{"formula": "perovskite CaTiO3 with 2 Ca replaced by Na and 2 Ti by Nb in a supercell of 8 formula units", "case": "one quasi-random structure, cell and atomic positions fully optimized", "xc": "GGA-PBEsol", "remark": "not checked against measurements; the perovskite cell's tilts and polarity may come from its cation order", "energy with respect to 0.75 CaTiO3 + 0.25 NaNbO3 in their perovskite phases [meV per formula unit]": 29.9}